Computed values

We ran HSE06-D3(BJ)//r2SCAN+rVV10 on the reaction Hf(hfac)3* + F* + Hhfac(g) → Hf(hfac)4* + HF(g) at a top Hf atom (originally bonded to already come out onto the surface, 6.3 Å from its site, and has 6 F) on surface-fluorinated monoclinic HfO₂(-111) (F coverage: 18.3 atoms/nm²) (on a reconstructed surface, cell area 1.31 nm²) (remark: not checked against measurements; crowded by its periodic images; the surface has many rebuilt forms, and lower ones may exist; the surface is metastable, as it has a lower form) and found that its reaction energy of the ligand uptake step is 0.32 eV. We ran HSE06-D3(BJ)//r2SCAN+rVV10 on the reaction InCl3* + PEt3(g) → InCl3(PEt3)* at a top In atom (originally bonded to 5 O) on bare bixbyite In2O3(111) (1.78 nm² cell) (remark: not checked against measurements; a state may be metastable; the last uptake includes an O atom's return to its site) and found that its reaction energy of the ligand uptake step is -1.58 eV. When the reaction Hf* + F* + C2H6(g) → Hf(C2H5)* + HF(g) at a top Hf atom (originally bonded to 5 F and 1 O) on amorphous HfO2 with 6.7 F per nm² (1.19 nm² cell) is calculated with rev-vdW-DF2//r2SCAN+rVV10 (remark: not checked against measurements; one patch of a glass that a learned potential made; the surface is metastable, as it has a lower form), the reaction energy of the ligand uptake step is 2.29 eV. When the reaction HfCl3* + F* + HCl(g) → HfCl4* + HF(g) at a top Hf atom (originally bonded to 6 F) on HfF4(100) (1.52 nm² cell) is calculated with RPBE//r2SCAN+rVV10 (remark: not checked against measurements; a state may be metastable), the reaction energy of the ligand uptake step is 0.92 eV. We ran HSE06-D3(BJ)//r2SCAN+rVV10 on the reaction Al(Me2amd)* + F* + H(Me2amd)(g) → Al(Me2amd)2* + HF(g) (Me2amd = N,N'-dimethylacetamidinate) at the added Al atom (originally bonded to 5 F) on α-AlF₃(01-12) decorated with a single added AlF₃ unit (1.92 nm² supercell) (remark: not checked against measurements; a state may be metastable) and found that its reaction energy of the ligand uptake step is -0.21 eV. We ran RPBE//r2SCAN+rVV10 on the reaction AlI2* + F* + SiI4(g) → AlI3* + SiFI3(g) at a top Al atom (originally bonded to 3 O and 3 F) on fluorinated α-Al2O3(0001), with 15.3 F per nm² (1.37 nm² cell) (remark: not checked against measurements) and found that its reaction energy of the ligand uptake step is 0.23 eV. When the reaction Zn(CH3COO)* + CH3COOH(g) → Zn(CH3COO)2* + H* (on O) at a top Zn atom (originally bonded to 3 O) on clean (10-10) facet of wurtzite-structure ZnO (1.34 nm² supercell) is calculated with ωB97M-V//r2SCAN+rVV10 (remark: not checked against measurements; a state may be metastable), the reaction energy of the ligand uptake step is -1.77 eV. We ran rev-vdW-DF2//r2SCAN+rVV10 on the reaction Zr* + F* + C2H6(g) → Zr(C2H5)* + HF(g) at a top Zr atom (originally bonded to 6 F) on β-ZrF₄(100) surface (1.54 nm² supercell) (remark: not checked against measurements) and found that its reaction energy of the ligand uptake step is 2.15 eV. We ran RPBE//r2SCAN+rVV10 on the reaction Hf* + F* + HI(g) → HfI* + HF(g) at a top Hf atom (originally bonded to 6 F) on HfF₄ (amorphous) (1.39 nm² supercell) (remark: not checked against measurements; one site of one small amorphous model) and found that its reaction energy of the ligand uptake step is 0.58 eV. When the reaction In(hfac)* + F* + Hhfac(g) → In(hfac)2* + HF(g) at a top In atom (originally bonded to 6 F) on InF3(01-12) (1.17 nm² cell) is calculated with RPBE//r2SCAN+rVV10 (remark: not checked against measurements; a state may be metastable; crowded by its periodic images), the reaction energy of the ligand uptake step is 1.72 eV. When the reaction Zn* + F* + Al(CH3)3(g) → Zn(CH3)* + AlF(CH3)2(g) at the added Zn atom (originally bonded to 5 F) on ZnF₂ (110) with one ZnF₂ unit added (1.65 nm² supercell) is calculated with RPBE//r2SCAN+rVV10 (remark: not checked against measurements), the reaction energy of the ligand uptake step is -1.51 eV. We ran r2SCAN+rVV10 on the reaction Ru(HCOO)* + HCOOH(g) → Ru(HCOO)2* + 0.5 H2(g) at the added Ru atom (originally bonded to 3 Ru) on Ru(0001) with an adatom (1.57 nm² cell) (remark: not checked against measurements; its electronic state is in doubt) and found that its reaction energy of the ligand uptake step is -1.32 eV.